First-principles data

| Formula | Symmetry | Functional | Remark | ΔEf [eV/atom] | expt. |
|---|---|---|---|---|---|
| Au2Ni2SnBi | Cmcm | PET-OMat-S (machine-learned potential) | - | -0.04 | - |
| Cu4PtNi | Pm | PBEsol | - | -0.05 | - |
| CaLaPt2Si4 | Amm2 | HSE06 | - | -0.99 | - |
| Nb2Ag | P4/nmm, no. 129 | optPBE-vdW | - | 0.13 | - |
| Ca4Pd3Zn | Pmm2 | PBEsol | - | -0.55 | - |
| Ni3AuCu2Sn2 | Amm2, no. 38 | PBEsol | - | -0.10 | - |
| CrPt4Cu3 | I4/mmm, no. 139 | PBEsol | - | -0.18 | - |
| KRbCd2Ir2Cl12 | C2, no. 5 | PET-OMat-S (machine-learned potential) | - | -1.23 | - |
| Ga2IBr | C2/m | r2SCAN-L | doubtful: it includes the strain energy of another functional's geometry | -0.62 | - |
| LiSc2Ni | P4/mmm, no. 123 | PBEsol | - | -0.18 | - |
| HfW2AlC2 | P6_3/mmc, no. 194 | PET-OMat-S (machine-learned potential) | - | -0.40 | - |
| beta-Al2TiO5 | Cmcm | r2SCAN | - | -3.30 | formation enthalpy -2607.1 kJ/mol (rhomb, 298 K) |
| Ni9ZnIn2 | P4/mmm, no. 123 | PET-OMat-S (machine-learned potential) | - | -0.06 | - |
| NbW2MoSe8 | P3m1, no. 156 | MS0 | doubtful: it includes the strain energy of another functional's geometry | -0.61 | - |
| Sn2Sb2Te3S2 | Cm | LDA | doubtful: it includes the strain energy of another functional's geometry | -0.18 | - |
| LaCu4In | Cmmm, no. 65 | LDA | doubtful: it includes the strain energy of another functional's geometry | -0.18 | - |
| MnMo3Ga4 | P4/mmm, no. 123 | r2SCAN | not the ground state; doubtful: it includes the strain energy of another functional's geometry | 0.05 | - |
| V7InN2 | P4/mmm | r2SCAN | doubtful: it includes the strain energy of another functional's geometry | -0.56 | - |
| ZrCrSb | Pnma, no. 62 | PBEsol | - | -0.33 | - |
| TiNiSi3 | Cmmm | r2SCAN+rVV10 | - | -0.44 | - |
| Mn2MoN | P-6m2, no. 187 | HSE06 | doubtful: it includes the strain energy of another functional's geometry | 0.48 | - |
| NiAgAl2 | Imm2, no. 44 | r2SCAN | - | -0.19 | - |
| HfTiCoIn | P4mm, no. 99 | HSE06 | doubtful: it includes the strain energy of another functional's geometry | -0.29 | - |
| Ba2IrCuGa4 | Amm2 | r2SCAN | - | -0.50 | - |
| CaZn | Pnma | LDA | - | -0.24 | - |
| CO2 | Pbcn | SevenNet-l3i5+D3(BJ) (machine-learned potential) | - | -1.31 | - |
| BaBiSe2F | P4/nmm, no. 129 | AM05 | doubtful: it includes the strain energy of another functional's geometry | -1.83 | - |
| ScIr2Hf | Fm-3m, no. 225 | LDA | - | -0.95 | - |
| WMoPt2 | P4/mmm | HSE06 | doubtful: it includes the strain energy of another functional's geometry | -0.24 | - |
| Li2Lu2Pd2PbSi | R3m, no. 160 | LDA | doubtful: it includes the strain energy of another functional's geometry | -0.69 | - |
| Ti8Mn3Ag | P4/mmm, no. 123 | r2SCAN | - | -0.05 | - |
| Cu3AsS3Se | Ama2, no. 40 | r2SCAN | - | -0.27 | - |